Calculated properties

DFT (PBEsol) predicts that the (110) surface plane of TiVCrMn (P4mm, no. 99) (6.1-Å-thick slab) (remark: doubtful) has a surface energy per unit area of 3.00 J/m^2.

r2SCAN+rVV10 predicts that the (100) surface plane of PtPd3Ni4 (I4/mmm, no. 139) (7.5-Å-thick slab) has a work function of 4.93 eV.

PET-MAD-S 1.6 (machine-learned potential) predicts that BaAu2SiS3Se (P1, no. 1) has a bulk elastic modulus of 34 GPa.

r2SCAN meta-GGA gives the (110) surface plane of Ta2VW3 (P4/mmm, no. 123) (6.7-Å-thick slab) a DOS near E_F (about ±0.2 eV) of 0.995 states/eV per atom.

DFT-LDA gives the (11-20) surface plane of HgPbO3 (R-3, no. 148) (8.7-Å-thick slab) an ionisation energy of 6.75 eV.

PET-MAD-S 1.6 (machine-learned potential) predicts that Pt2GaSi (P2_1/m, no. 11) (remark: without LO-TO splitting) has a maximum zone-center phonon frequency (no LO-TO splitting) of 359 cm⁻¹.

DFT (PBEsol) predicts that the (100) surface plane of Fr2TaOCl5 (I4mm, no. 107) (14.2-Å-thick slab) has an electron affinity χ of 4.02 eV.

r2SCAN meta-GGA predicts that CoNi2Sn4 (C2/m, no. 12) has a DOS near E_F (about ±0.2 eV) of 0.520 states/eV per atom.

HSE06 hybrid DFT gives the (100) surface plane of RuNbO4 (P-42_1m, no. 113) (9.6-Å-thick slab) an ionisation energy of 6.77 eV.

r2SCAN meta-GGA gives a neutral vacant fluorine site (Va_F) (site 2 of 3) in FrY2F7 (Cmmm, no. 65) (30-site supercell, all Δμ = 0 relative to the elemental phases) an E_f of 6.90 eV.

r2SCAN meta-GGA gives Pb2CN2Br2 (C2/m, no. 12) an elastic Debye temperature θ_D of 172.1 K.

r2SCAN meta-GGA predicts that a neutral vacant sulfur site (Va_S) in Cu2InAlSSe3 (P1, no. 1) (40-atom simulation cell) has an average outward movement of the atoms coordinating the defect site of -0.209 angstrom and a largest displacement of a host atom of 0.684 angstrom.

HSE06 hybrid DFT predicts that the (100) surface of Cu2SiSSe2 (Cmc21) (17.0 Å film) has a theoretical smallest direct gap of 2.374 eV.

optB88-vdW predicts that a neutral Co-on-Ge antisite in Zr3Co4Ge2Si2 (Immm) (33-atom cell, from the pure elements) (remark: doubtful: it includes the strain energy of another functional's geometry) has an E_f of 1.41 eV.

r2SCAN meta-GGA predicts that the (110) surface plane of MnSn4Te5 (I4, no. 79) (6.9-Å-thick slab) (remark: not the ground state) has a mean nearest-neighbour distance of 2.851 angstrom, a vertical distance between the film's topmost and bottommost nuclei of 5.045 angstrom and a minimum atomic pair distance r_min of 2.749 angstrom.

DFT (PBEsol) gives ScTiN (Pnma, no. 62) a mean atomic volume of 13.9 Å³/atom.